First-principles data

Formula	Space group	Functional	Remark	Fermi surface area summed over both spins [Å⁻²]	Mean Fermi velocity [×10⁵ m/s]	Density of states at the Fermi level [states/(eV atom)]
Pt7Cu	Fm-3m	TASK	not checked against measurements	60.6	5.77	1.20
LuIr3B2	P6/mmm	TASK	not checked against measurements; the lattice has imaginary phonons at 295 K in one or more functionals	20.2	6.67	0.278
PdAl2	Fm-3m	r²SCAN with spin–orbit coupling	not checked against measurements	38.7	11.6	0.368
beta1-Cu₃Al	-	HSE06 hybrid DFT	not checked against measurements; the lattice has imaginary phonons at 295 K in one or more functionals	43.0	15.1	0.215
tantalum monoboride (TaB)	Cmcm	r2SCAN meta-GGA	not checked against measurements	21.1	7.85	0.198
CrB-type ZrAl	Cmcm	HSE06 hybrid DFT	not checked against measurements	23.1	6.38	0.469
L12 TiRh₃	-	TASK	not checked against measurements	44.1	5.76	0.829
B20 cobalt monosilicide	P2₁3	r2SCAN meta-GGA	not checked against measurements	2.68	1.78	0.141
scandium monogermanide (ScGe)	Cmcm	LAK	not checked against measurements	19.3	5.43	0.436
MgAlSi	Pnma	HSE06 hybrid DFT	not checked against measurements	20.6	10.7	0.228
h-HfRuP	-	DFT (PBEsol)	not checked against measurements; the lattice has imaginary phonons at 295 K in one or more functionals	19.7	2.94	0.750
9R Li	R-3m	LAK	not checked against measurements	30.9	9.49	0.456
Al₅Mo	R-3c	r²SCAN with spin–orbit coupling	not checked against measurements	14.3	6.87	0.239
B2 MgRh	-	r2SCAN meta-GGA	not checked against measurements	39.6	8.19	0.449
LiCu₂Si	Fm-3m	RPBE	not checked against measurements	32.6	10.6	0.239
RuSb	Pnma	TASK	not checked against measurements	24.9	3.89	0.942